Calculated properties

We ran DFT-HSE06 on a technetium-for-gallium substitution in indium gallium zinc oxide [#10] (Ga and Zn ordered in rows, charge +1, spin 3/2, about Cs symmetry, nucleus: Zn with 4 O at 1.96 to 2.02 Å, 3.41 Å from the atom with the most spin, mean of 2 alike) (remark: the isotropic part lacks core polarization) and found that its zinc-67 hyperfine interaction along the principal axis of weakest coupling is 3.88 MHz, its ⁶⁷Zn principal hyperfine coupling constant (intermediate in magnitude) is 3.92 MHz and its principal component of A(⁶⁷Zn) with the largest absolute value is 4.83 MHz. We ran HISS on a pair made of a tungsten-for-hafnium substitution and an oxygen vacancy in m-hafnium dioxide (4-coordinate O site, mean O–Hf bond length 2.20 Å, spin-only moments 2 μB (charge 0) and 3 μB (charge -1), charge -1 in a higher-lying local minimum) (remark: such barriers missed their lab check, and real ones can be far lower) and found that its classical electron capture barrier at charge 0 from the configuration coordinate diagram is 0.01 eV and its Marcus barrier for electron capture in charge state 0 is 0.01 eV. We ran harmonic transition-state theory on RPBE//rev-vdW-DF2 on the reaction Al(acac)(CH3)2* → Al(CH3)2* + acac* on Al/Cu-terminated θ-CuAl2(101) (acac: acetylacetonate) (remark: the barrier may be far too high, as the path may not begin at the reactant's lowest pose; DFT didn't follow the whole path) and found that its log10 of the reverse reaction rate per site in s⁻¹ at unit coverages and 300 °C is 4.3 and its log10 of the reactive sticking probability at 300 °C is -16.4. We ran r²SCAN on HSE06 geometries on a pair made of a silver-for-zinc substitution and a silicon-for-zinc substitution in wurtzite zinc(II) oxide (charge +2, spin 1/2, about C1 symmetry, nucleus: O with 3 Zn at 1.95 to 1.98 Å and 1 Ag at 2.06 Å, 2.06 Å from the atom with the most spin) and found that its oxygen-17 quadrupole coupling constant (QCC) is -2.22 MHz and its spin density integrated over the atom's Voronoi cell is 0.146 electrons. We ran r²SCAN+rVV10//rev-vdW-DF2 on the reaction Ru(CH2CHCH2)2(cod)* → Ru(CH2CHCH2)(CH2CCH2)(cod)* + H* on Ru(0001) precovered with 1.9 CH2CHCH2 per nm² (1.59 nm² cell, cod: 1,5-cyclooctadiene) (remark: the same calculation in rev-vdW-DF2 missed its lab check on clean surfaces' barriers; any barrier to entering the layer is left out) and found that its apparent activation barrier, referenced to the gas-phase reactant is -0.88 eV. When a free-standing (-111) film of 6 cation layers cut from monoclinic (P21/c) ZrO2 (with 2 H2O taken up on each face, doped with 1 Al for Zr and 1 interstitial H per 44 Å² cell, dopants in the outermost cation layer) is calculated with r²SCAN+rVV10 (remark: not checked against measurements), the mean bond-vector displacement upon doping in cation plane 1 from the face nearest the dopants is 0.34 Å, the mean bond-vector displacement upon doping in cation plane 2 from the face nearest the dopants is 0.12 Å, the mean bond-vector displacement upon doping in cation plane 3 from the face nearest the dopants is 0.05 Å, the mean bond-vector displacement upon doping in cation plane 4 from the face nearest the dopants is 0.03 Å, the mean bond-vector displacement upon doping in cation plane 5 from the face nearest the dopants is 0.01 Å and the mean bond-vector displacement upon doping in cation plane 6 from the face nearest the dopants is 0.01 Å. When the reaction cod* → cyclo[CCH2CH2CHCHCH2CH2CH]* + H* on Rh(100) (cod: 1,5-cyclooctadiene) is calculated with RPBE//rev-vdW-DF2 (remark: not checked against measurements), the energy of reaction with all species adsorbed separately is -0.18 eV. When an In atom (in C2H6In; bonded to 2 C, and to 2 N of the surface) of the adsorbed product of the step N-H* + InMe3 → N-InMe2* + CH4 on (NH2 + H)/Si(100)-(2×1) (one pair per dimer, all NH2 on one side of the row) (adsorption density 0.85 nm⁻²) is calculated with r²SCAN ΔSCF on r²SCAN+rVV10 geometries (remark: its lab check passed, but had no case like this; its calibration, in a metal, may not carry over; the product may have lower forms), the In 3d5/2 binding energy (referenced to the vacuum level of the adsorbate-free surface, calibrated to one measured line) is 448.43 eV. When a pair made of a nitrogen-for-oxygen substitution and a hydrogen interstitial in cubic scandium(III) oxide (charge state 0) is calculated with DFT-r2SCAN (remark: such values missed their lab check, which had only other elements), the initial-state Sc 2p core-level shift ΔEB with respect to the perfect crystal for the atom at 2.1 Å from the defect centre is -0.23 eV, the Sc 2p binding energy shift from the defect-free crystal in the initial-state approximation, for one atom 2.2 Å from the defect centre (lower value of 2 site types at this distance) is -0.22 eV, the initial-state chemical shift of the scandium 2p binding energy, referenced to the perfect lattice, for the atom with the higher value of 2 distinct kinds lying 2.2 Å from the centre of the defect is -0.15 eV, the initial-state Sc 2p core-level shift ΔEB with respect to the perfect crystal for the atom at 2.7 Å from the defect centre is 0.14 eV, the ΔEB(Sc 2p) relative to the perfect crystal (initial state, mean of 2 atoms 3.3 Å from the defect centre) is 0.01 eV and the initial-state Sc 2p core-level shift ΔEB with respect to the perfect crystal for the atom at 3.4 Å from the defect centre is 0.03 eV. We ran PBE0-D3(BJ)/SMD//B3LYP-D4 on the transformation of Ti(OH)3(OTiF2(OH)) into TiF2(OH)2 and Ti(OH)4 by reaction with H2O under aqueous conditions (1 M in pure H2O, no dissociation, no explicit solvent waters) (remark: checked against only a few measurements) and found that its G(products) − G(reactants) at 25 °C is 14.0 kJ mol⁻¹. When a zinc-for-yttrium substitution in cubic yttrium(III) oxide [#206] (6-coordinate Y site, mean Y–O bond length 2.28 Å, spin-only moments 3 μB (charge +2) and 2 μB (charge +1), charge +1 in a higher-lying local minimum) is calculated with HISS (remark: the same atoms are lower as another defect; the spin is unsure; the host also self-traps holes; such barriers missed their lab check, and real ones can be far lower), the classical activation energy for hole capture at charge +1, from the CC diagram is 0.02 eV and the Marcus activation energy for hole capture by the defect in charge state +1 is 0.02 eV. We ran r²SCAN+rVV10//rev-vdW-DF2 on cyclo[C(CH2CH3)(SiI2)CHCHCHCH]* → cyclo[C(CH2CH3)(SiI)CHCHCHCH]* + I* on Co/Si-terminated CoSi2(110) (remark: the same calculation in rev-vdW-DF2 missed its lab check) and found that its activation energy (Ea) relative to the adsorbed reactant state is 0.15 eV. When an O atom (bonded to 4 In; 2.77 Å from the defect) at interstitial H (charge -1; as H on metal; nearest metals In at 1.8 Å, In at 1.8 Å, Ga at 3.0 Å, Ga at 3.1 Å and In at 3.3 Å) in indium gallium oxide (amorphous, 2 In per 1 Ga) is calculated with DFT-r2SCAN (remark: such values missed their lab check; a learned potential made the glass; usually not the lowest form at this charge), the NQCC C_Q for ¹⁷O is 3.12 MHz and the electric field gradient asymmetry parameter is 0.23. When randomly placed F atoms on Cu sites in copper [#225] (mean over directions with stationary atoms, 5.8 defects for every 100 sites of the host lattice) is calculated with r²SCAN + Kubo-Greenwood on PBEsol geometries (remark: many defects may have changed form on relaxing), the ρ_res is 28.9 micro-ohm cm and the ρ_res/c (c = defect concentration) is 5.0 μΩ cm per % of sites. When the reaction Ir(MeCp)(cod)* + O* → Ir(MeCp)* + cyclo[CH(O)CH2CH2CHCHCH2CH2CH]* on Ir(111) precovered with 7.4 O per nm² (1.61 nm² cell, cod: 1,5-cyclooctadiene) is calculated with RPBE//rev-vdW-DF2 (remark: the clean surface's value is doubtful; DFT didn't follow the whole path; it binds differently on the clean surface; the clean surface's cell may differ in width), the ΔEa,app (covered − clean), with gas-phase reference states is 0.88 eV. When gaseous TiH2Cl2 (name: dichlorodihydridotitanium) is calculated with G0W0@ωB97X-D3(BJ)//ωB97X-D3(BJ) (remark: not checked against measurements), the binding energy of occupied level 7 counted down from the HOMO, degenerate levels counted once is 13.9 eV and the binding energy of occupied level 8 counted down from the HOMO, degenerate levels counted once is 24.9 eV.